Computed values

compound & space group & system & theory & remark & result \\
\hline
tetragonal ZrTiFe$_2$ & P4/mmm & - & PET-OMat-S (machine-learned potential) & without LO-TO splitting & highest zone-center phonon frequency 327 cm⁻¹ \\
hexagonal Mn$_6$ZnGaSn$_4$ & P6/mmm & - & DFT-r2SCAN & doubtful & elastic constant C44 36.19 GPa; Poisson's ratio (Hill average) 0.205; longitudinal speed of sound in a polycrystal 4.189 km/s; transverse speed of sound in a polycrystal 2.552 km/s; elastic Debye temperature 312.5 K \\
rhombohedral SrNiCuGa & R3m & - & DFT-r2SCAN & - & lattice constant a 4.193 Å; lattice constant c 15.76 Å; density 5.805 g/cm³; mean distance to the nearest neighbour 2.564 Å \\
hexagonal TaWInC & P-6m2 & - & PET-MAD-S 1.6 (machine-learned potential) & - & elastic constant C44 92.48 GPa; Poisson's ratio (Hill average) 0.268; longitudinal speed of sound in a polycrystal 4.506 km/s; transverse speed of sound in a polycrystal 2.537 km/s; elastic Debye temperature 339.8 K \\
trigonal GaAlAs$_2$ & P3m1 & +1.5% biaxial strain in the (0001) plane, other dimensions held & optPBE-vdW & - & energy relative to the unstrained cell 4.940 meV/atom; mean in-plane stress, positive in tension 2.218 GPa \\
tetragonal Nb$_4$Rh & I4/m & - & PET-OMat-S (machine-learned potential) & - & formation energy -0.17 eV per atom \\
orthorhombic Mo$_2$AlRh & Pmm2 & - & DFT-PBEsol & - & volume 14.6 Å³ per atom \\
HfSeTe & P3m1 & - & rVV10 & - & density of states within about 0.4 eV of the Fermi level 0.214 states/eV per atom \\
cubic MgHfF$_6$ & Fm-3m & - & SCAN+rVV10 & - & volume 15.2 Å³ per atom \\
Ag2CdGeS2Te2 & C2 & - & DFT-PBEsol & - & volume 26.2 Å³ per atom \\
orthorhombic ZrNbB$_4$ & Immm & - & DFT-PBEsol & - & lowest optical phonon at the zone centre (negative if imaginary) 212.7 cm⁻¹; electron-phonon coupling constant λ 0.334; electrons' mean free path at 300 K 15.06 nm \\
tetragonal RhCu$_7$ & P4/mmm & - & DFT-r2SCAN & - & density of states within about 0.2 eV of the Fermi level 0.412 states/eV per atom \\
tetragonal Ba$_2$NbSnO$_6$ & P4/mmm & - & MACE-MPA-0 (machine-learned potential) & - & elastic constant C44 70.06 GPa; Poisson's ratio (Hill average) 0.221; longitudinal speed of sound in a polycrystal 5.635 km/s; transverse speed of sound in a polycrystal 3.374 km/s; elastic Debye temperature 453.0 K \\
hexagonal Na$_2$AgAuTe$_2$ & P-6m2 & - & N12 & without LO-TO splitting & highest zone-center phonon frequency 157 cm⁻¹ \\
EuMg$_{2}$As$_{2}$ & P$\bar{3}$m1 & -1.5% biaxial strain in the (0001) plane & DFT (LDA) & - & density of states within about 0.2 eV of the Fermi level 0.920 states/eV per atom; spin polarisation near the Fermi level 97.88 %; largest spin moment on one atom 6.737 μB \\
trigonal SnCdTe$_2$ & P3m1 & +1.5% biaxial strain in the (0001) plane & rVV10 & without LO-TO splitting & highest zone-center phonon frequency 159 cm⁻¹ \\
tetragonal Rb$_3$CdH$_5$ & I4/mcm & on the lattice of Cs3CdH5 & DFT-PBEsol & - & lowest optical phonon at the zone centre (negative if imaginary) 17.54 cm⁻¹; mean electronic relative permittivity 3.071; long-wavelength refractive index (mean over directions) 1.753; birefringence (extraordinary less ordinary index) 0.030 \\
BaSnSeO6 & P312 & - & PBEsol+D3(BJ) & - & theoretical smallest direct gap 2.027 eV \\
monoclinic Cs$_4$Rb$_2$OTe$_2$ & C2/m & - & r2SCAN+D3(BJ)-ATM & - & theoretical band gap 2.08 eV \\
AuInTe2 & I-42d & - & DFT-PBEsol & - & bulk modulus 50 GPa \\
tetragonal Ba$_2$AgAsO$_6$ & I4/m & - & SevenNet-l3i5 (machine-learned potential) & doubtful: it relaxed to a cell whose proportions differ from the given one's by over 8% & volume 14.0 Å³ per atom \\
CaMgIn & P4/nmm & at 2 GPa & DFT-r2SCAN & - & change in volume -4.708 % \\
rhombohedral In$_3$AlSb$_4$ & R3m & - & DFT-HSE06 & - & density 5.307 g/cm³; mean distance to the nearest neighbour 2.768 Å; lattice constant a 4.561 Å; lattice constant c 44.73 Å; mean distance from the Sb site to its 4 nearest neighbours 2.795 Å \\
orthorhombic IrAsTe & Pmn2$_1$ & -2% biaxial strain in the (100) plane & SevenNet-0 (machine-learned potential) & - & volume 20.9 Å³ per atom \\